With r²SCAN, we obtain for RuPd₄Pt₅ (space group P4/mmm) a 4d-projected electron count per Ru site in the occupied bands of 7.1, a centre of gravity of the occupied Ru 4d states with respect to the Fermi energy of -3.19 eV, a 4d-projected electron count per Pd site in the occupied bands of 9.2, a centre of gravity of the occupied Pd 4d states with respect to the Fermi energy of -2.78 eV, a 5d-projected electron count per Pt site in the occupied bands of 8.9 and a centre of gravity of the occupied Pt 5d states with respect to the Fermi energy of -3.41 eV.
Calculations on MnV₂SbO₈ (space group Cmmm) with r2SCAN+U yield a 5p-projected electron count per Sb site in the occupied bands of 1.0, a centroid of the occupied Sb 5p PDOS (E_VBM = 0) of -6.29 eV, a 2p-projected electron count per O site in the occupied bands of 5.0 and a centroid of the occupied O 2p PDOS (E_VBM = 0) of -4.00 eV.
With r2SCAN+rVV10, we obtain for Sr₃Al₂As₄ (space group C2/c) a 3p-projected electron count per Al site in the occupied bands of 1.9, a 4s-projected electron count per As site in the occupied bands of 1.6, a centroid of the occupied As 4s PDOS (E_VBM = 0) of -10.30 eV, a 4p-projected electron count per As site in the occupied bands of 4.4 and a centroid of the occupied As 4p PDOS (E_VBM = 0) of -2.01 eV.
Calculations on BiAlRuO₆ (space group P4₂nm) with r²SCAN yield a 4d-projected electron count per Ru site in the occupied bands of 5.8, a centroid of the occupied Ru 4d PDOS (E_VBM = 0) of -3.54 eV, a 2p-projected electron count per O site in the occupied bands of 4.9 and a centroid of the occupied O 2p PDOS (E_VBM = 0) of -3.79 eV.
Calculations on BiAuO₂ (space group R3̄m) with r²SCAN yield a 6s-projected electron count per Bi site in the occupied bands of 1.8, a centroid of the occupied Bi 6s PDOS (E_VBM = 0) of -9.27 eV, a 6p-projected electron count per Bi site in the occupied bands of 1.3, a centroid of the occupied Bi 6p PDOS (E_VBM = 0) of -4.73 eV, a 5d-projected electron count per Au site in the occupied bands of 9.5 and a centroid of the occupied Au 5d PDOS (E_VBM = 0) of -2.55 eV.
With r2SCAN+U+rVV10, we obtain for RbFe₂SnBr₈ (space group P1) a 5p-projected electron count per Sn site in the occupied bands of 1.5, a 4p-projected electron count per Br site in the occupied bands of 5.5 and a centroid of the occupied Br 4p PDOS (E_VBM = 0) of -2.06 eV.
Calculations on ScPd₂Bi (space group Fm3̄m) with r²SCAN yield a 3d-projected electron count per Sc site in the occupied bands of 1.7, a centre of gravity of the occupied Sc 3d states with respect to the Fermi energy of -2.64 eV, a 4d-projected electron count per Pd site in the occupied bands of 9.4, a centre of gravity of the occupied Pd 4d states with respect to the Fermi energy of -3.37 eV, a 6s-projected electron count per Bi site in the occupied bands of 1.7 and a centre of gravity of the occupied Bi 6s states with respect to the Fermi energy of -11.63 eV.
Calculations on Ta₆MoFe (space group I4/mmm) with r²SCAN yield a 5d-projected electron count per Ta site in the occupied bands of 4.0, a centre of gravity of the occupied Ta 5d states with respect to the Fermi energy of -2.02 eV, a 4d-projected electron count per Mo site in the occupied bands of 5.5, a centre of gravity of the occupied Mo 4d states with respect to the Fermi energy of -2.12 eV, a 3d-projected electron count per Fe site in the occupied bands of 6.8 and a centre of gravity of the occupied Fe 3d states with respect to the Fermi energy of -1.88 eV.
With r²SCAN, we obtain for Nb2Fe5AlB2 (space group P4/mbm) a 4d-projected electron count per Nb site in the occupied bands of 4.2, a centre of gravity of the occupied Nb 4d states with respect to the Fermi energy of -3.07 eV, a 3d-projected electron count per Fe site in the occupied bands of 6.9, a centre of gravity of the occupied Fe 3d states with respect to the Fermi energy of -2.03 eV, a 3p-projected electron count per Al site in the occupied bands of 2.4 and a centre of gravity of the occupied Al 3p states with respect to the Fermi energy of -3.53 eV.
Calculations on Ca₂Al₃O₆F (space group P1̄) with r²SCAN yield a 3p-projected electron count per Al site in the occupied bands of 0.7, a centroid of the occupied Al 3p PDOS (E_VBM = 0) of -2.84 eV, a 2p-projected electron count per O site in the occupied bands of 5.3, a centroid of the occupied O 2p PDOS (E_VBM = 0) of -1.80 eV, a 2p-projected electron count per F site in the occupied bands of 5.8 and a centroid of the occupied F 2p PDOS (E_VBM = 0) of -2.73 eV.
With r²SCAN, we obtain for GdRhIn (space group P6̄2m) a 5s-projected electron count per In site in the occupied bands of 1.1, a centre of gravity of the occupied In 5s states with respect to the Fermi energy of -5.92 eV, a 5p-projected electron count per In site in the occupied bands of 2.0 and a centre of gravity of the occupied In 5p states with respect to the Fermi energy of -2.54 eV.
Calculations on ScHfV₂O₆ (space group P1) with r2SCAN+U yield a 2p-projected electron count per O site in the occupied bands of 5.0 and a centroid of the occupied O 2p PDOS (E_VBM = 0) of -4.96 eV.
With r²SCAN, we obtain for Y₂Ir₂In (space group Immm) a 4d-projected electron count per Y site in the occupied bands of 2.0, a centre of gravity of the occupied Y 4d states with respect to the Fermi energy of -2.66 eV, a 5d-projected electron count per Ir site in the occupied bands of 8.1, a centre of gravity of the occupied Ir 5d states with respect to the Fermi energy of -2.71 eV, a 5s-projected electron count per In site in the occupied bands of 1.2 and a centre of gravity of the occupied In 5s states with respect to the Fermi energy of -6.47 eV.
With r²SCAN, we obtain for SrNiPdBi₂ (space group P2₁/m) a 3d-projected electron count per Ni site in the occupied bands of 9.0, a centre of gravity of the occupied Ni 3d states with respect to the Fermi energy of -1.62 eV, a 4d-projected electron count per Pd site in the occupied bands of 9.5, a centre of gravity of the occupied Pd 4d states with respect to the Fermi energy of -2.83 eV, a 6s-projected electron count per Bi site in the occupied bands of 1.8 and a centre of gravity of the occupied Bi 6s states with respect to the Fermi energy of -11.25 eV.
Calculations on Mg₈RhGe₂ (space group C2/m) with r²SCAN yield a 4d-projected electron count per Rh site in the occupied bands of 9.0, a centre of gravity of the occupied Rh 4d states with respect to the Fermi energy of -2.24 eV, a 4s-projected electron count per Ge site in the occupied bands of 1.8, a centre of gravity of the occupied Ge 4s states with respect to the Fermi energy of -8.68 eV, a 4p-projected electron count per Ge site in the occupied bands of 4.5 and a centre of gravity of the occupied Ge 4p states with respect to the Fermi energy of -2.79 eV.
Calculations on RbNaAl₂Si₂ (space group P4mm) with r²SCAN yield a 4p-projected electron count per Rb site in the occupied bands of 6.0, a centre of gravity of the occupied Rb 4p states with respect to the Fermi energy of -12.57 eV, a 3p-projected electron count per Al site in the occupied bands of 2.0, a centre of gravity of the occupied Al 3p states with respect to the Fermi energy of -4.69 eV, a 3p-projected electron count per Si site in the occupied bands of 3.4 and a centre of gravity of the occupied Si 3p states with respect to the Fermi energy of -2.39 eV.
Calculations on La4Y3ScS8 (space group R-3m) with r²SCAN yield a 3p-projected electron count per S site in the occupied bands of 4.6 and a centre of gravity of the occupied S 3p states with respect to the Fermi energy of -5.04 eV.
With r²SCAN, we obtain for LaMg7Ag5 (space group Imm2) a 5d-projected electron count per La site in the occupied bands of 3.0, a centre of gravity of the occupied La 5d states with respect to the Fermi energy of -1.35 eV, a 4f-projected electron count per La site in the occupied bands of 0.1, a centre of gravity of the occupied La 4f states with respect to the Fermi energy of -1.38 eV, a 4d-projected electron count per Ag site in the occupied bands of 9.9 and a centre of gravity of the occupied Ag 4d states with respect to the Fermi energy of -5.12 eV.
With r²SCAN, we obtain for Cr₂Mn₄Ga₃N₃ (space group C2/c) a 3d-projected electron count per Cr site in the occupied bands of 4.8, a centre of gravity of the occupied Cr 3d states with respect to the Fermi energy of -2.63 eV, a 3d-projected electron count per Mn site in the occupied bands of 5.5, a centre of gravity of the occupied Mn 3d states with respect to the Fermi energy of -3.18 eV, a 4s-projected electron count per Ga site in the occupied bands of 1.2 and a centre of gravity of the occupied Ga 4s states with respect to the Fermi energy of -6.79 eV.
With r²SCAN, we obtain for SrPtP2 (space group P2/m) a 5d-projected electron count per Pt site in the occupied bands of 8.9, a centre of gravity of the occupied Pt 5d states with respect to the Fermi energy of -4.20 eV, a 3p-projected electron count per P site in the occupied bands of 3.9 and a centre of gravity of the occupied P 3p states with respect to the Fermi energy of -4.10 eV.
Calculations on La₆Mg₂CoRu (space group Fm3̄m) with r²SCAN yield a 5d-projected electron count per La site in the occupied bands of 2.3, a centre of gravity of the occupied La 5d states with respect to the Fermi energy of -1.59 eV, a 4f-projected electron count per La site in the occupied bands of 0.2, a centre of gravity of the occupied La 4f states with respect to the Fermi energy of -1.55 eV, a 3d-projected electron count per Co site in the occupied bands of 7.9 and a centre of gravity of the occupied Co 3d states with respect to the Fermi energy of -2.17 eV.
Calculations on Ti₂NiGa₂ (space group P4/mbm) with r²SCAN yield a 4p-projected electron count per Ga site in the occupied bands of 2.6 and a centre of gravity of the occupied Ga 4p states with respect to the Fermi energy of -2.97 eV.
With r²SCAN, we obtain for ZnTiTeO6 (space group P-31c) a 5p-projected electron count per Te site in the occupied bands of 1.2, a centroid of the occupied Te 5p PDOS (E_VBM = 0) of -5.28 eV, a 2p-projected electron count per O site in the occupied bands of 5.0 and a centroid of the occupied O 2p PDOS (E_VBM = 0) of -2.38 eV.
Calculations on Ba6Rh2AsI3 (space group C2/m) with r2SCAN+rVV10 yield a 5p-projected electron count per Ba site in the occupied bands of 6.0, a centroid of the occupied Ba 5p PDOS (E_VBM = 0) of -13.03 eV, a 4d-projected electron count per Rh site in the occupied bands of 9.2, a centroid of the occupied Rh 4d PDOS (E_VBM = 0) of -0.63 eV, a 4s-projected electron count per As site in the occupied bands of 1.8 and a centroid of the occupied As 4s PDOS (E_VBM = 0) of -8.61 eV.
With r²SCAN, we obtain for Sc₆NiSb₂ (space group P6̄2m) a 5p-projected electron count per Sb site in the occupied bands of 4.0 and a centre of gravity of the occupied Sb 5p states with respect to the Fermi energy of -3.42 eV.
Calculations on ThMn2Si2 (space group I4/mmm) with r²SCAN yield a 3p-projected electron count per Si site in the occupied bands of 3.1 and a centre of gravity of the occupied Si 3p states with respect to the Fermi energy of -3.23 eV.
Calculations on La₂Ni₃PtGe₄ (space group P4̄m2) with r²SCAN yield a 5d-projected electron count per La site in the occupied bands of 2.3, a centre of gravity of the occupied La 5d states with respect to the Fermi energy of -2.85 eV, a 4f-projected electron count per La site in the occupied bands of 0.2, a centre of gravity of the occupied La 4f states with respect to the Fermi energy of -1.98 eV, a 3d-projected electron count per Ni site in the occupied bands of 8.8 and a centre of gravity of the occupied Ni 3d states with respect to the Fermi energy of -2.12 eV.
With r2SCAN+rVV10, we obtain for C12H16Fe2N4O2S2 (space group Cc) a 2p-projected electron count per N site in the occupied bands of 3.2, a centroid of the occupied N 2p PDOS (E_VBM = 0) of -5.12 eV, a 1s-projected electron count per H site in the occupied bands of 0.6, a centroid of the occupied H 1s PDOS (E_VBM = 0) of -6.42 eV, a 3d-projected electron count per Fe site in the occupied bands of 6.9 and a centroid of the occupied Fe 3d PDOS (E_VBM = 0) of -1.56 eV.
Calculations on Mn3PtTe8 (space group R-3m) with r2SCAN+rVV10 yield a 3d-projected electron count per Mn site in the occupied bands of 5.5, a centre of gravity of the occupied Mn 3d states with respect to the Fermi energy of -3.45 eV, a 5d-projected electron count per Pt site in the occupied bands of 8.9, a centre of gravity of the occupied Pt 5d states with respect to the Fermi energy of -4.23 eV, a 5s-projected electron count per Te site in the occupied bands of 1.9 and a centre of gravity of the occupied Te 5s states with respect to the Fermi energy of -11.44 eV.
Calculations on ScRuAl (space group Imma) with r²SCAN yield a 3d-projected electron count per Sc site in the occupied bands of 1.8, a centre of gravity of the occupied Sc 3d states with respect to the Fermi energy of -1.96 eV, a 4d-projected electron count per Ru site in the occupied bands of 7.5, a centre of gravity of the occupied Ru 4d states with respect to the Fermi energy of -2.33 eV, a 3p-projected electron count per Al site in the occupied bands of 2.3 and a centre of gravity of the occupied Al 3p states with respect to the Fermi energy of -3.12 eV.
Calculations on Sc₂HfCu (space group P4/mmm) with r²SCAN yield a 3d-projected electron count per Sc site in the occupied bands of 1.9, a centre of gravity of the occupied Sc 3d states with respect to the Fermi energy of -1.39 eV, a 5d-projected electron count per Hf site in the occupied bands of 3.2, a centre of gravity of the occupied Hf 5d states with respect to the Fermi energy of -1.02 eV, a 3d-projected electron count per Cu site in the occupied bands of 9.7 and a centre of gravity of the occupied Cu 3d states with respect to the Fermi energy of -3.25 eV.
With r²SCAN, we obtain for Am₃TaO₇ (space group Cmcm) a 6d-projected electron count per Am site in the occupied bands of 1.1, a centroid of the occupied Am 6d PDOS (E_VBM = 0) of -5.07 eV, a 5f-projected electron count per Am site in the occupied bands of 6.3, a centroid of the occupied Am 5f PDOS (E_VBM = 0) of -1.09 eV, a 5d-projected electron count per Ta site in the occupied bands of 2.3 and a centroid of the occupied Ta 5d PDOS (E_VBM = 0) of -6.16 eV.